Crystal & Space group & Case & Theory & Remark & Result \\
\hline
anatase TiO2 & I41/amd & Al on Ti's site next to interstitial H, charge 0, C1 symmetry & HSE06 at r²SCAN's lattice & - & bond length H-O (at the defect) 0.972 Å; distance H···O (to the nearest acceptor that the defect's H faces) 2.07 Å; mean distance from Al to 5 O neighbours (for the defect's Al) 1.901 Å \\
Co–As pair (neutral atoms, isolated) & - & lowest-energy state found, zero impact parameter, as a function of c.m. collision energy & scalar-relativistic CCSD(T) & not checked against measurements & distance of closest approach (at 1 eV) 1.720 Å; distance of closest approach (at 3 eV) 1.614 Å; distance of closest approach (at 10 eV) 1.438 Å; distance of closest approach (at 30 eV) 1.236 Å \\